When the (10-1) surface of Na2LiAlF6 in P21/c (ending in F over F, from the bulk band edges) is calculated with r2SCAN, the ionization energy is 9.33 eV.
We ran HSE06 on the (111) surface plane of Ba₃SrS₄ in No. 123 (BaS termination above SrS, from the bulk band edges) and found that its ionization energy is 4.98 eV.
We ran r2SCAN+rVV10 on the (0001) surface plane of Ag₃VSe₃S in No. 160 (3 Ag termination above S, from the bulk band edges) and found that its ionization energy is 5.99 eV.
When the (111̄) surface plane of CaNiH₃BP₂O₁₀ in No. 15 (O termination above H (out of HO) and BO₂, from the bulk band edges) is calculated with r2SCAN+U, the ionization energy is 7.24 eV.